First-principles data

a shorted capacitor of wurtzite AlN (0001) between Pt(111) electrodes, 8 cation planes thick, fcc Pt strained to fit the film, abrupt single-domain model, with 1 N added for each outermost cation at its top interface, polarized toward the top interface, planes counted from the interface that the polarization points away from
functional: r²SCAN+rVV10
remark: not checked against measurements; an electrode reconstructed
out-of-plane polar cation-anion offset in cation plane 7: 0.57 Å
out-of-plane polar cation-anion offset in cation plane 8: 0.57 Å

ferroelectric Pca2_1 Hf0.5Zr0.5O2(001) film sandwiched between W(110) electrodes under short-circuit conditions, 8 cation planes thick, ordered alloy, bcc W strained to fit the film, abrupt single-domain model, polarization counted from cubic fluorite, with V in place of all the outermost cations and 1/2 O added for each outermost cation at its top interface, polarized away from the top interface, planes counted from the interface that the polarization points away from
functional: r²SCAN+rVV10
remark: not checked against measurements
out-of-plane polar cation-anion offset in cation plane 7: 0.30 Å